* H interstitial in 3:1:2 (In:Al:Zn) amorphous In-Al-Zn oxide, per-site values, averaged: HSE06 + transition-state theory with r2SCAN prefactors (remark: a learned potential made the glass; not checked against measurements; leaves out hops that are too fast for the theory, which lowers the mean) log10 proton hopping rate [s⁻¹], lowest-Ea jump to a neighboring O, charge +1, 100 °C 4.3, log10 proton hopping rate [s⁻¹], lowest-Ea jump to a neighboring O, charge +1, 250 °C 6.8, log10 proton hopping rate [s⁻¹], lowest-Ea jump to a neighboring O, charge +1, 400 °C 8.2
* an interstitial N2 molecule in amorphous In-Ga-Zn oxide (In:Ga:Zn = 1:1:2), mean over sites beside voids: r2SCAN + transition-state theory (remark: a learned potential made the glass; not checked against measurements; a lower hop is often missed; one hop doesn't show how mobile it is) log₁₀(k/s⁻¹) of the lowest-barrier N₂ migration hop at 100 °C, q = 0 -12.6, log₁₀(k/s⁻¹) of the lowest-barrier N₂ migration hop at 250 °C, q = 0 -5.3, log₁₀(k/s⁻¹) of the lowest-barrier N₂ migration hop at 400 °C, q = 0 -1.3
* H interstitial in 3:1:2 (In:Hf:Zn) amorphous In-Hf-Zn oxide, per-site values, averaged: HSE06 (relaxed in HSE06) + transition-state theory with r2SCAN prefactors (remark: a learned potential made the glass; not checked against measurements; in r2SCAN it would probably ionise first at some sites) log10 k_hop(100 °C) in s⁻¹, minimum-Ea transfer of H from a metal cation to a lattice oxygen giving OH, charge state -1 -0.3, log10 k_hop(250 °C) in s⁻¹, minimum-Ea transfer of H from a metal cation to a lattice oxygen giving OH, charge state -1 3.5, log10 k_hop(400 °C) in s⁻¹, minimum-Ea transfer of H from a metal cation to a lattice oxygen giving OH, charge state -1 5.7
* N₂ molecule at an interstitial site in amorphous InGaZnO with an In:Ga:Zn ratio of 5:1:3, mean over sites beside voids: HSE06 + transition-state theory with r2SCAN prefactors (remark: a learned potential made the glass; not checked against measurements; a lower hop is often missed; one hop doesn't show how mobile it is) log₁₀(k/s⁻¹) of the lowest-barrier N₂ migration hop at 100 °C, q = 0 -6.8, log₁₀(k/s⁻¹) of the lowest-barrier N₂ migration hop at 250 °C, q = 0 -1.3, log₁₀(k/s⁻¹) of the lowest-barrier N₂ migration hop at 400 °C, q = 0 1.7
* H interstitial in amorphous In-Sc-O (In:Sc = 5:1), per-site values, averaged: HSE06 + transition-state theory with r2SCAN prefactors (remark: a learned potential made the glass; not checked against measurements; in r2SCAN it would probably ionise first at some sites) log10 hopping rate [s⁻¹], easiest (lowest-Ea) H hop among metals, charge -1, 100 °C 2.5, log10 hopping rate [s⁻¹], easiest (lowest-Ea) H hop among metals, charge -1, 250 °C 5.5, log10 hopping rate [s⁻¹], easiest (lowest-Ea) H hop among metals, charge -1, 400 °C 7.2
* O interstitial in 1:1:4 (In:Ga:Zn) amorphous In-Ga-Zn oxide, per-site values, averaged: HISS + transition-state theory with r2SCAN prefactors (remark: a learned potential made the glass; not checked against measurements; it may sooner change its charge at some sites; a lower hop is often missed) log10 of the lowest-barrier hop rate per second, charge -2, spare oxide ion moving on, at 100 °C 3.2, log10 of the lowest-barrier hop rate per second, charge -2, spare oxide ion moving on, at 250 °C 6.0, log10 of the lowest-barrier hop rate per second, charge -2, spare oxide ion moving on, at 400 °C 7.5
* interstitial H in amorphous Sn-Zn oxide (Sn:Zn = 1:2), mean over sites: HISS + transition-state theory with r2SCAN prefactors (remark: a learned potential made the glass; not checked against measurements; only 6 of 18 sites gave a value; in r2SCAN it would probably ionise first at some sites) log10 k_hop(100 °C) in s⁻¹, minimum-Ea transfer of H from a metal cation to a lattice oxygen giving OH, charge state -1 0.2, log10 k_hop(250 °C) in s⁻¹, minimum-Ea transfer of H from a metal cation to a lattice oxygen giving OH, charge state -1 4.0, log10 k_hop(400 °C) in s⁻¹, minimum-Ea transfer of H from a metal cation to a lattice oxygen giving OH, charge state -1 6.1
* an O vacancy holding one H in amorphous In-Ga-Zn oxide (In:Ga:Zn = 3:2:1), mean over sites: HSE06 + transition-state theory with r2SCAN prefactors (remark: a learned potential made the glass; not checked against measurements; in r2SCAN it would probably ionise first at some sites) log10 hopping rate [s⁻¹], easiest (lowest-Ea) H hop among metals, charge +1, 100 °C -7.6, log10 hopping rate [s⁻¹], easiest (lowest-Ea) H hop among metals, charge +1, 250 °C -1.6
* missing oxygen atom in amorphous In-Ga-Zn oxide with In, Ga and Zn in the atomic ratio 3:1:2, per-site values, averaged: DD-PBE0 + transition-state theory with r2SCAN prefactors (remark: a learned potential made the glass; not checked against measurements; only 9 of 28 sites gave a value; in r2SCAN it would probably ionise first at most sites; a larger cell would probably lower r2SCAN's barrier at most sites) log10 rate constant (s⁻¹) at 100 °C for the lowest-barrier vacancy migration step, q = 0 -11.7, log10 rate constant (s⁻¹) at 400 °C for the lowest-barrier vacancy migration step, q = 0 -0.2
* interstitial O in amorphous In-Ga-Zn oxide (In:Ga:Zn = 1:4:1), mean over sites: DD-PBE0 + transition-state theory with r2SCAN prefactors (remark: a learned potential made the glass; not checked against measurements; it may sooner change its charge at some sites; a lower hop is often missed; leaves out hops that are too fast for the theory, which lowers the mean) log10 of the lowest-barrier hop rate per second, charge -2, spare oxide ion moving on, at 100 °C 0.1, log10 of the lowest-barrier hop rate per second, charge -2, spare oxide ion moving on, at 250 °C 3.7, log10 of the lowest-barrier hop rate per second, charge -2, spare oxide ion moving on, at 400 °C 5.8
* H interstitial in amorphous In-Ga-O (In:Ga = 1:2), per-site values, averaged: DD-PBE0 + transition-state theory with r2SCAN prefactors (remark: a learned potential made the glass; not checked against measurements; in r2SCAN it would probably ionise first at some sites; leaves out hops that are too fast for the theory, which lowers the mean) log10 hopping rate [s⁻¹], easiest (lowest-Ea) H hop among metals, charge -1, 100 °C 0.6
* vacancy–hydrogen complex with two H in one V_O in low-density amorphous InGaZnO₄ (5.53 g/cm³), per-site values, averaged: HSE06 + transition-state theory with r2SCAN prefactors (remark: a learned potential made the glass; not checked against measurements) log10 rate constant (s⁻¹) for the lowest-barrier formation of H₂ from two metal-bound H, q = 0, T = 100 °C -4.8, log10 rate constant (s⁻¹) for the lowest-barrier formation of H₂ from two metal-bound H, q = 0, T = 250 °C 0.4, log10 rate constant (s⁻¹) for the lowest-barrier formation of H₂ from two metal-bound H, q = 0, T = 400 °C 3.3
* single H at an O vacancy in amorphous In-Ga-Sn-Zn-O with atomic ratio In:Ga:Sn:Zn = 2:1:1:2, per-site values, averaged: r2SCAN + transition-state theory (remark: a learned potential made the glass; not checked against measurements; in r2SCAN it would probably ionise first at some sites) log10 k_hop(100 °C) in s⁻¹, minimum-Ea transfer of H from a metal cation to a lattice oxygen giving OH, charge state +1 -2.8, log10 k_hop(250 °C) in s⁻¹, minimum-Ea transfer of H from a metal cation to a lattice oxygen giving OH, charge state +1 1.7, log10 k_hop(400 °C) in s⁻¹, minimum-Ea transfer of H from a metal cation to a lattice oxygen giving OH, charge state +1 4.3
* F interstitial in amorphous In-Ga-O (In:Ga = 1:5), per-site values, averaged: HSE06 + transition-state theory with r2SCAN prefactors (remark: a learned potential made the glass; not checked against measurements; a lower hop is often missed; one hop doesn't show how mobile it is) log₁₀ of the minimum-barrier F site-to-site hop rate (per s), charge -1, at 100 °C 0.5, log₁₀ of the minimum-barrier F site-to-site hop rate (per s), charge -1, at 250 °C 4.1, log₁₀ of the minimum-barrier F site-to-site hop rate (per s), charge -1, at 400 °C 6.0
* interstitial O in amorphous In-Ga-Zn oxide (In:Ga:Zn = 10:1:1), mean over sites: DD-PBE0 + transition-state theory with r2SCAN prefactors (remark: a learned potential made the glass; not checked against measurements; it may sooner change its charge at most sites; a lower hop is often missed) log10 of the lowest-barrier hop rate per second, charge -2, spare oxide ion moving on, at 100 °C 0.5, log10 of the lowest-barrier hop rate per second, charge -2, spare oxide ion moving on, at 250 °C 4.0, log10 of the lowest-barrier hop rate per second, charge -2, spare oxide ion moving on, at 400 °C 6.0
* O interstitial in amorphous In-Ga-O (In:Ga = 1:1), per-site values, averaged: HSE06 (relaxed in HSE06) + transition-state theory with r2SCAN prefactors (remark: a learned potential made the glass; not checked against measurements; it may sooner change its charge at most sites; a lower hop is often missed) log10(rate/s⁻¹) of O-O bond migration to a new O pair, lowest barrier, q = 0, T = 100 °C -3.9, log10(rate/s⁻¹) of O-O bond migration to a new O pair, lowest barrier, q = 0, T = 250 °C 0.9, log10(rate/s⁻¹) of O-O bond migration to a new O pair, lowest barrier, q = 0, T = 400 °C 3.6